{"formula": "tetragonal In5Bi3", "sg": "I4/mcm", "xc": "Meep, on r²SCAN+rVV10", "ER of the wire-grid polarizer (WGP) at 193 nm [dB]": 3.1, "WGP transmittance at 193 nm [%]": 28}
{"formula": "orthorhombic KVO2(SO4)", "sg": "P212121", "xc": "Meep, on r²SCAN+U with the gap of HSE06", "ER of the wire-grid polarizer (WGP) at 193 nm [dB]": 10.4, "WGP transmittance at 193 nm [%]": 49}
{"formula": "trigonal AuSn3Se2", "sg": "P-3m1", "xc": "Meep, on r²SCAN+rVV10", "ER of the wire-grid polarizer (WGP) at 193 nm [dB]": 10.4, "WGP transmittance at 193 nm [%]": 24}
{"formula": "hexagonal Zr2InN", "sg": "P63/mmc", "xc": "Meep, on r²SCAN", "ER of the wire-grid polarizer (WGP) at 193 nm [dB]": 22.7, "WGP transmittance at 193 nm [%]": 30}
{"formula": "monoclinic Th3OsSe2", "sg": "C2/m", "case": "gap: HSE06, wavelength: 193, period: 100, width: 30, height: 150", "xc": "an index that was given by hand", "remark": "with an index that was given by hand", "ER of the wire-grid polarizer (WGP) at 193 nm [dB]": 29.8, "WGP transmittance at 193 nm [%]": 27, "n (film, λ = 193 nm)": 2.40, "k (film, λ = 193 nm)": 1.85}
{"formula": "Ca11Cu4In9", "sg": "Cmmm", "xc": "Meep, on r²SCAN", "ER of the wire-grid polarizer (WGP) at 193 nm [dB]": 6.3, "WGP transmittance at 193 nm [%]": 21}
{"formula": "rhombohedral Y2CTe", "sg": "R-3m", "xc": "Meep, on r²SCAN", "ER of the wire-grid polarizer (WGP) at 193 nm [dB]": 26.0, "WGP transmittance at 193 nm [%]": 29}
{"formula": "cubic Rh2As", "sg": "Fm-3m", "case": "gap: HSE06, wavelength: 193, period: 100, width: 30, height: 150", "xc": "Meep, on PBEsol", "ER of the wire-grid polarizer (WGP) at 193 nm [dB]": 15.1, "WGP transmittance at 193 nm [%]": 25}
{"formula": "cubic Ba2InOsO6", "sg": "Fm-3m", "xc": "Meep, on r²SCAN with the gap of HSE06", "ER of the wire-grid polarizer (WGP) at 193 nm [dB]": 15.5, "WGP transmittance at 193 nm [%]": 44}
{"formula": "trigonal BaMnTeO6", "sg": "P312", "case": "gap: own, wavelength: 193, period: 100, width: 30, height: 150", "xc": "Meep, on r²SCAN+U", "ER of the wire-grid polarizer (WGP) at 193 nm [dB]": 9.6, "WGP transmittance at 193 nm [%]": 36}
{"formula": "orthorhombic CaAuGa", "sg": "Pnma", "xc": "Meep, on r²SCAN", "ER of the wire-grid polarizer (WGP) at 193 nm [dB]": 11.9, "WGP transmittance at 193 nm [%]": 24}
{"formula": "tetragonal LiCa2CuN2", "sg": "P42/mnm", "xc": "Meep, on r²SCAN+rVV10 with the gap of HSE06", "ER of the wire-grid polarizer (WGP) at 193 nm [dB]": 20.0, "WGP transmittance at 193 nm [%]": 27}
{"formula": "rocksalt nickelous oxide", "case": "gap: own, wavelength: 193, period: 100, width: 30, height: 150", "xc": "Meep, on r²SCAN+rVV10", "ER of the wire-grid polarizer (WGP) at 193 nm [dB]": 15.2, "WGP transmittance at 193 nm [%]": 41}
{"formula": "hexagonal SmMgTl", "sg": "P-62m", "xc": "Meep, on r²SCAN", "ER of the wire-grid polarizer (WGP) at 193 nm [dB]": 8.1, "WGP transmittance at 193 nm [%]": 26}
{"formula": "hexagonal Mg2InN", "sg": "P63/mmc", "xc": "Meep, on r²SCAN", "ER of the wire-grid polarizer (WGP) at 193 nm [dB]": 3.9, "WGP transmittance at 193 nm [%]": 17}
{"formula": "Ti4AgCdC2", "sg": "P-6m2", "xc": "Meep, on r²SCAN", "ER of the wire-grid polarizer (WGP) at 193 nm [dB]": 19.6, "WGP transmittance at 193 nm [%]": 31}
{"formula": "cubic TbMg", "sg": "Fd-3m", "xc": "Meep, on r²SCAN", "ER of the wire-grid polarizer (WGP) at 193 nm [dB]": 4.3, "WGP transmittance at 193 nm [%]": 23}
{"formula": "cubic Hg2Ir2O7", "sg": "Fd-3m", "xc": "Meep, on r²SCAN", "ER of the wire-grid polarizer (WGP) at 193 nm [dB]": 19.9, "WGP transmittance at 193 nm [%]": 29}
{"formula": "tetragonal NaI3O8", "sg": "P-4", "case": "gap: HSE06, wavelength: 193, period: 100, width: 30, height: 220", "xc": "Meep, on r²SCAN with the gap of HSE06", "ER of the wire-grid polarizer (WGP) at 193 nm [dB]": 55.4, "WGP transmittance at 193 nm [%]": 15}
{"formula": "orthorhombic Ti4O", "sg": "Pmmm", "xc": "Meep, on r²SCAN", "ER of the wire-grid polarizer (WGP) at 193 nm [dB]": 8.1, "WGP transmittance at 193 nm [%]": 24}
{"formula": "orthorhombic Ga3PSe3", "sg": "Pmn21", "xc": "Meep, on r²SCAN with the gap of HSE06", "ER of the wire-grid polarizer (WGP) at 193 nm [dB]": 24.8, "WGP transmittance at 193 nm [%]": 32}
{"formula": "Co2(SeO3)F2", "sg": "Pnma", "xc": "Meep, on r²SCAN+U with the gap of HSE06", "ER of the wire-grid polarizer (WGP) at 193 nm [dB]": 13.3, "WGP transmittance at 193 nm [%]": 45}
{"formula": "triclinic SrV13O18", "sg": "P1", "xc": "Meep, on r²SCAN+U with the gap of HSE06", "ER of the wire-grid polarizer (WGP) at 193 nm [dB]": 11.9, "WGP transmittance at 193 nm [%]": 51}
{"formula": "hexagonal NdPtIn", "sg": "P-62m", "xc": "Meep, on r²SCAN", "ER of the wire-grid polarizer (WGP) at 193 nm [dB]": 13.7, "WGP transmittance at 193 nm [%]": 26}
{"formula": "LiInO2", "sg": "I41/amd", "xc": "Meep, on r²SCAN with the gap of HSE06", "ER of the wire-grid polarizer (WGP) at 193 nm [dB]": 13.3, "WGP transmittance at 193 nm [%]": 48}
{"formula": "monoclinic Sc3Bi2Te", "sg": "C2/m", "xc": "Meep, on r²SCAN+rVV10", "ER of the wire-grid polarizer (WGP) at 193 nm [dB]": 19.1, "WGP transmittance at 193 nm [%]": 28}
{"formula": "monoclinic Th4OsBi3", "sg": "P2/c", "xc": "Meep, on r²SCAN+rVV10", "ER of the wire-grid polarizer (WGP) at 193 nm [dB]": 16.4, "WGP transmittance at 193 nm [%]": 33}
{"formula": "monoclinic La2Al2Ge3", "sg": "C2/m", "xc": "Meep, on r²SCAN+rVV10", "ER of the wire-grid polarizer (WGP) at 193 nm [dB]": 14.1, "WGP transmittance at 193 nm [%]": 31}
{"formula": "monoclinic Fe5Co4Ge", "sg": "C2/m", "xc": "Meep, on r²SCAN", "ER of the wire-grid polarizer (WGP) at 193 nm [dB]": 19.3, "WGP transmittance at 193 nm [%]": 27}
{"formula": "trigonal GeSb4S4", "sg": "P-3m1", "case": "gap: HSE06, wavelength: 193, period: 100, width: 30, height: 150", "xc": "Meep, on r²SCAN+rVV10", "ER of the wire-grid polarizer (WGP) at 193 nm [dB]": 8.5, "WGP transmittance at 193 nm [%]": 24}
{"formula": "Ag2GaBSe4", "sg": "I-4", "case": "gap: HSE06, wavelength: 193, period: 100, width: 30, height: 300", "xc": "Meep, on r²SCAN with the gap of HSE06", "ER of the wire-grid polarizer (WGP) at 193 nm [dB]": 57.4, "WGP transmittance at 193 nm [%]": 8}
{"formula": "V3Cr3Si2", "sg": "R32", "xc": "Meep, on r²SCAN", "ER of the wire-grid polarizer (WGP) at 193 nm [dB]": 19.6, "WGP transmittance at 193 nm [%]": 30}